{"compound": "Sn2Si4CGe5", "space_group": "P1", "system": "+3% shear strain between [001] and [010]", "method": "GGA-PBE", "remark": "doubtful: it relaxed to a cell whose proportions differ from the given one's by over 8%", "strain energy [meV atom⁻¹]": 2.949, "shear stress τ [GPa]": 1.450}
{"compound": "TiCo", "space_group": "Pm-3m, cubic", "system": "biaxial ε∥ = -3%, (001) plane", "method": "LDA", "remark": "not the ground state; doubtful", "strain energy [meV atom⁻¹]": 8.572}
{"compound": "ordered Zr0.5Ti0.5S1.5Se0.5", "space_group": "P3m1, trigonal", "system": "uniaxially strained by +1% along [11-20]", "method": "r²SCAN+D3(BJ)", "strain energy [meV atom⁻¹]": 0.751, "σ (uniaxial, tension positive) [GPa]": 1.256}
{"compound": "Hf4AuCuAl6", "space_group": "C2/m, monoclinic", "system": "biaxial ε∥ = +1%, (001) plane", "method": "PET-OMat-S (machine-learned potential)", "strain energy [meV atom⁻¹]": 2.748, "half-trace of the in-plane stress tensor (compression negative) [GPa]": 2.537}
{"compound": "HfSSe", "space_group": "R3m, rhombohedral", "system": "uniaxially strained by -1.2% along [1-100]", "method": "PET-OMat-S+D3(BJ) (machine-learned potential)", "strain energy [meV atom⁻¹]": 0.821, "σ (uniaxial, tension positive) [GPa]": -1.113}
{"compound": "Ga6AsN5", "space_group": "P31m", "system": "+1.6% biaxial strain in the (0001) plane, other dimensions held", "method": "GFN1-xTB (tight binding)", "strain energy [meV atom⁻¹]": 4.573, "half-trace of the in-plane stress tensor (compression negative) [GPa]": 3.094}
{"compound": "alpha-quartz SiO2", "space_group": "P3221, trigonal", "system": "uniaxially strained by +2% along [0001]", "method": "GGA-PBE", "strain energy [meV atom⁻¹]": 1.191, "σ (uniaxial, tension positive) [GPa]": 1.785}
{"compound": "WTiSi2", "space_group": "Pmc21, orthorhombic", "system": "uniaxially strained by -0.75% along [010]", "method": "PET-OMat-S (machine-learned potential)", "strain energy [meV atom⁻¹]": 0.972, "σ (uniaxial, tension positive) [GPa]": -2.775}
{"compound": "hcp Ag", "space_group": "P63/mmc, hexagonal", "system": "biaxial ε∥ = -1.5%, (0001) plane", "method": "EAM (force field)", "strain energy [meV atom⁻¹]": 5.043, "half-trace of the in-plane stress tensor (compression negative) [GPa]": -3.280}
{"compound": "Cs2MnS2", "space_group": "Ibam, orthorhombic", "system": "uniaxially strained by -1% along [001]", "method": "PET-OMat-S+D3(BJ) (machine-learned potential)", "strain energy [meV atom⁻¹]": 0.446, "σ (uniaxial, tension positive) [GPa]": -0.444}
{"compound": "Ba2SnTiO6", "space_group": "Fm-3m, cubic", "system": "biaxial ε∥ = +1%, (001) plane", "method": "PET-OMAD-S (machine-learned potential)", "strain energy [meV atom⁻¹]": 2.491, "half-trace of the in-plane stress tensor (compression negative) [GPa]": 2.947}
{"compound": "CdSiNSb", "space_group": "P3m1", "system": "+1.5% uniaxial strain along [1-100], other dimensions held", "method": "MACE-MPA-0 (machine-learned potential)", "strain energy [meV atom⁻¹]": 1.497, "σ (uniaxial, tension positive) [GPa]": 1.449}
{"compound": "RbAu", "space_group": "Pm-3m", "system": "+0.75% biaxial strain in the (001) plane", "method": "PET-OMat-S (machine-learned potential)", "strain energy [meV atom⁻¹]": 0.302, "half-trace of the in-plane stress tensor (compression negative) [GPa]": 0.177}
{"compound": "AgTaO3", "space_group": "Pm-3m", "system": "-3% biaxial strain in the (001) plane, other dimensions held", "method": "LDA", "strain energy [meV atom⁻¹]": 45.92, "half-trace of the in-plane stress tensor (compression negative) [GPa]": -22.34}
{"compound": "ordered Si0.5Ge0.25Sn0.25", "space_group": "Cm, monoclinic", "system": "-3.6% strain along the [100] axis, no transverse cell relaxation", "method": "MACE-MPA-0 (machine-learned potential)", "strain energy [meV atom⁻¹]": 11.56, "σ (uniaxial, tension positive) [GPa]": -4.289}
{"compound": "Ba2AgSb", "space_group": "Fm-3m, cubic", "system": "shear strain of +2.25% between the [110] and [001] directions", "method": "PET-OMat-S (machine-learned potential)", "strain energy [meV atom⁻¹]": 0.810, "shear stress τ [GPa]": 0.320}
{"compound": "ordered In0.5Ga0.5As", "space_group": "Cm, monoclinic", "system": "uniaxially strained by +0.8% along [010]", "method": "PET-OMat-S+D3(BJ) (machine-learned potential)", "strain energy [meV atom⁻¹]": 0.422, "σ (uniaxial, tension positive) [GPa]": 0.646}
{"compound": "In2GeSiO7", "space_group": "Cm, monoclinic", "system": "biaxial ε∥ = +0.75%, (100) plane", "method": "r²SCAN", "strain energy [meV atom⁻¹]": 0.926, "half-trace of the in-plane stress tensor (compression negative) [GPa]": 1.587}
{"compound": "ordered Hg0.8Mg0.2Se0.2Te0.8", "space_group": "I-4, tetragonal", "system": "uniaxially strained by -0.75% along [110]", "method": "LDA", "strain energy [meV atom⁻¹]": 0.155, "σ (uniaxial, tension positive) [GPa]": -0.208}
{"compound": "ordered Al0.75In0.25", "space_group": "I4/mmm, tetragonal", "system": "biaxial ε∥ = -1%, (001) plane", "method": "RPBE", "remark": "doubtful: the k-mesh, or the interpolation on it, may be too coarse", "strain energy [meV atom⁻¹]": 0.821, "half-trace of the in-plane stress tensor (compression negative) [GPa]": -0.731}
{"compound": "ZnNi3O4", "space_group": "R-3m, rhombohedral", "system": "biaxial ε∥ = -2%, (0001) plane", "method": "rigid-ion Morse (force field)", "strain energy [meV atom⁻¹]": 9.402, "half-trace of the in-plane stress tensor (compression negative) [GPa]": -8.499}
{"compound": "Mn2FeCo", "space_group": "P4/mmm", "system": "+1% uniaxial strain along [001]", "method": "MACE-MPA-0 (machine-learned potential)", "strain energy [meV atom⁻¹]": 0.468, "σ (uniaxial, tension positive) [GPa]": 1.224}
{"compound": "SiGe", "space_group": "P-3m1", "system": "+2.4% biaxial strain in the (11-20) plane", "method": "GGA-PBE", "strain energy [meV atom⁻¹]": 13.15, "half-trace of the in-plane stress tensor (compression negative) [GPa]": 3.880}
{"compound": "ordered Ga0.5Al0.5N", "space_group": "P3m1, trigonal", "system": "shear strain of +1.5% between the [0001] and [1-100] directions", "method": "GGA-PBE", "strain energy [meV atom⁻¹]": 0.771, "shear stress τ [GPa]": 1.464}